DFT results

Crystal	Case	Theory	Remark	Result
Ru(cyclo[C(CHCH3)CHCHCHCH])(EtCp) adsorbed on Al-terminated RuAl(100)	-	r2SCAN+rVV10//rev-vdW-DF2	the same calculation in rev-vdW-DF2 missed its lab check; a bond is so stretched that an adsorbate may be little more than its pieces	formation energy (against Ru(s), CH4(g) and H2(g)) 14.55 eV
single F-for-O substitution in an amorphous oxide with cation composition In:Ga:Zn = 4:1:1	averaged over sites, EF = CBM, ½F2 and ½O2 references	HISS	a learned potential made the glass; not checked against measurements; the sites that gave a value needn't be typical; some sites trap no further electrons; some of its traps are shallow in r2SCAN, and may ionise in a larger cell	formation energy (charge -1) 1.02 eV
interstitial H2 in amorphous InGaZnO_x (In:Ga:Zn = 1:4:1)	avg. of sites next to voids, EC − EF = 0, ref. H2(g)	HISS	a learned potential made the glass; not checked against measurements	formation energy (charge 0, where H2 stays whole) 0.23 eV
SiCl2OCH(CH2N(CH3)2)(CH3) adsorbed on Ni/Si-terminated NiSi(010) (axes b < a < c)	-	r2SCAN+rVV10//rev-vdW-DF2	the same calculation in rev-vdW-DF2 missed its lab check; the surface itself rearranges	formation energy (against CH4(g), NH3(g), H2O(g), SiH4(g), HCl(g) and H2(g)) -0.15 eV
AlH(CH3) on CH3-covered, Al-terminated θ-CuAl2(001) (CH3 coverage 6.8 nm⁻²)	in-plane cell area 1.46 nm²	r2SCAN+rVV10//rev-vdW-DF2	the same calculation in rev-vdW-DF2 missed its lab check on clean surfaces; the surface itself rearranges; the layer rearranges into a higher form than its reference, and a lower one may exist	formation energy (against Al(s) and CH4(g)) 0.39 eV; change in adsorption energy from the clean surface (positive if weaker) 0.36 eV
O interstitial in amorphous In-Ga-Zn-O (In:Ga:Zn = 2:1:1)	averaged across sites, EF at the CBM, relative to half the O2 energy	r²SCAN	a learned potential made the glass; not checked against measurements, and a related check on crystals missed	formation energy (charge 0) 0.70 eV; formation energy (charge -2) -0.71 eV
amorphous In-Ga-O (In:Ga = 2:1) containing one interstitial N2 molecule	adjacent to a void, where the charge 0 state is an N2 molecule with no metal bound to either N, Fermi energy at the conduction band edge, relative to gaseous N2	HSE06 (relaxed in HSE06)	a learned potential made the glass; not checked against measurements; without dispersion; one site in one model; the glass itself moved as HSE06 relaxed it	formation energy (charge 0) 2.57 eV
F interstitial in amorphous InGaZnO4 (cooling rate 270 K/ps)	fluoride site at q = -1, F–Ga bond lengths 1.97 and 2.03 Å, Fermi level at the CBM, referenced to ½F2	HSE06 (relaxed in HSE06)	a learned potential made the glass; not checked against measurements; one site in one model	formation energy (charge -1) -3.50 eV
WBr2 adsorbed on the W(110) surface	-	r2SCAN+rVV10//rev-vdW-DF2	the same calculation in rev-vdW-DF2 missed its lab check	formation energy (against W(s), HBr(g) and H2(g)) -3.18 eV
single Cl-for-O substitution in an amorphous oxide with cation composition In:Ga:Zn = 2:2:1	O site, original bond lengths 1.86 Å (Ga), 2.09 Å (In), 2.23 Å (In), Fermi energy at the CBM, relative to ½Cl2 and ½O2	HSE	a learned potential made the glass; not checked against measurements; one site in one model	formation energy (charge +1) 1.07 eV
SiCl2OC(CH3)(CHC(CH3)(O))* on Si-terminated IrSi(011) (b < a < c setting)	-	optB88-vdW//rev-vdW-DF2	the same calculation in rev-vdW-DF2 missed its lab check; some starts fell apart, so it may be short-lived	formation energy (against CH4(g), H2O(g), SiH4(g), HCl(g) and H2(g)) 0.22 eV
Mo(OH)Cl4 adsorbed on the (110) facet of Mo5Si3 with Si as the terminating layer	-	RPBE//rev-vdW-DF2	the same calculation in rev-vdW-DF2 missed its lab check	formation energy (against Mo(s), HCl(g), H2O(g) and H2(g)) -2.51 eV
N dopant at the O site of amorphous In-Zn-O with cation ratio In:Zn = 5:1	averaged over sites, EF = CBM, ½N2 and ½O2 references	HSE	a learned potential made the glass; not checked against measurements, and a related check on crystals missed; a single hole may be bound too weakly	formation energy (charge 0) 4.68 eV
SiI2N(C(CH3)(NCH3))(CH3) adsorbed on Si-terminated MnP-type RhSi(011) (axes b < a < c)	-	optB88-vdW//rev-vdW-DF2	the same calculation in rev-vdW-DF2 missed its lab check; some starts fell apart, so it may be short-lived	formation energy (against CH4(g), NH3(g), SiH4(g), HI(g) and H2(g)) -0.38 eV
O vacancy near the amorphous Al2O3/amorphous InGaZnO4 interface	mixed Ga/Zn coordination (2 Ga, 2 Zn), 5.1 Å inside a-InGaZnO4 from interface 1, EF at the top of the a-InGaZnO4 valence band, μ set by molecular O2	HISS	one site in one model; not checked against measurements	formation energy (charge +1) 1.54 eV; formation energy (charge 0) 4.46 eV
cyclo-C(CH2CH3)(O)CHCHCHCH adsorption structure on Rh(111)	-	r2SCAN+rVV10//rev-vdW-DF2	the same calculation in rev-vdW-DF2 missed its lab check; the slab's lower magnetic state isn't used	formation energy (against CH4(g), H2O(g) and H2(g)) 6.44 eV